DFT results

amorphous In-Ga-O with In:Ga = 1:1, In atom (neighbours O at 2.00, 2.05, 2.07 and 2.11 Å; nearest metal In at 3.16 Å; 2.55 Å from the defect) at interstitial H (charge +1; as a hydroxyl; nearest metals In at 2.6 Å, In at 2.7 Å, Ga at 2.8 Å, In at 2.8 Å and Ga at 2.9 Å) by r2SCAN ΔSCF (remark: not checked against measurements; a learned potential made the glass; without the cell's charged background, about 0.2 eV higher per unit of positive charge) -> core-level In 3d binding-energy shift (relative to its element's mean in the defect-free film) 0.19 eV
Au, monovacancy paired with a Pt substitutional (V_Au–Pt_Au), at the lowest point of the migration energy curve by PBEsol (remark: a rival form or path lies close; this method missed its lab check) -> lowest principal value of the elastic dipole (positive if it expands the crystal) -9.9 eV, middle principal value of the elastic dipole (positive if it expands the crystal) -9.7 eV, highest principal value of the elastic dipole (positive if it expands the crystal) -9.7 eV
B/P co-doped amorphous silica (3 B and 2 P per 14 Si, Si28B6P4O75 supercell), reaction P-O + H2 → P-H + H-O of one molecule with one P-O bond, one representative 1.56 Å P–O bond in a 147° P–O–Si linkage, with 4 O ligands on the attacked P and 1 P and 1 Si on the leaving O by r2SCAN+rVV10 (remark: the glass is a bond-switching model) -> zero-point correction to the energy of the molecule beside the bond before it reacts (relative to the free gas and the empty glass) 0.03 eV, zero-point correction to the reaction energy (from the free gas and the empty glass) 0.27 eV
A-type La2O3, native O interstitial (O_i), charge +1, spin 1/2, about Ci symmetry, nucleus: La with 7 O at 2.37 to 2.75 Å, 4.11 Å from the atom with the most spin, mean of 2 alike by HSE06 (remark: this charge is never the stable one) -> net spin on the atom (in its Voronoi cell) 0.000 electrons
a 3-atom Pt cluster on bare β-Si3N4(0001), lowest flat-lying form by r2SCAN+rVV10 (remark: the surface is metastable, as it has a lower form) -> shortest Pt-Pt distance within the cluster 2.57 Å, shortest distance to a surface N atom 1.96 Å, net Bader charge on the cluster -0.96 e, net Hirshfeld spin moment on the cluster 0.0 μB, adhesion energy against the free cluster frozen in this shape (positive if bound) 12.15 eV
gas-phase reaction Zr(OMe)3(OEt) → Zr(OH)(OMe)3 + C2H4 by transition-state theory on PBE0-D3(BJ) (remark: not checked against measurements) -> log10 of the high-pressure rate constant in s⁻¹ (200 °C) -16.4, log10 of the high-pressure rate constant in s⁻¹ (300 °C) -11.0, log10 of the high-pressure rate constant in s⁻¹ (400 °C) -7.3
clean monoclinic ZrO2(-111), ordered monolayer of the thiol C6H6S (R-SH → RS* + H*, R = phenyl, H* on a surface anion), molecular coverage 4.51 nm⁻², 2 per periodic cell by BEEF-vdW on rev-vdW-DF2 geometries (remark: this kind of calculation missed its lab check; such changes were mostly too negative; protons moved, so the layer isn't quite the equation's product) -> change in work function on coating (the step in the vacuum level, with no band bending) -0.92 eV
reduced-density amorphous InGaZnO4 (ρ = 5.24 g cm⁻³), Zn atom (neighbours O at 1.97, 1.98, 2.11 and 2.31 Å; H at 1.74 Å; nearest metal Ga at 2.78 Å; 1.74 Å from the defect) at an O vacancy holding one H (charge +1; as H on metal; the missing O was bonded to 1 In and 2 Zn; nearest metals Zn at 1.8 Å, In at 2.2 Å, Zn at 2.9 Å, Ga at 3.1 Å and Ga at 3.2 Å) by HSE06 ΔSCF on r2SCAN geometries (remark: not checked against measurements; a learned potential made the glass; without the cell's charged background, about 0.2 eV higher per unit of positive charge) -> core-level Zn 2p binding-energy shift (relative to its element's mean in the defect-free film) 0.28 eV